First-principles data

[an optimally tuned hybrid (PBE-based)] CoSbS (Pbca): short-range HFX fraction αSR (tuned) = 8.3 %, spread of the Wannier function used for tuning = 4.66 Å²
[an optimally tuned hybrid (PBE-based)] chalcopyrite AgGaSe2: short-range HFX fraction αSR (tuned) = 30.8 %, spread of the Wannier function used for tuning = 2.47 Å²